Computed values

Co₃Cu in Pmmm
functional: MACE-MPA-0 (machine-learned potential)
lowest optical phonon at the zone centre (negative if imaginary): 130.7 cm⁻¹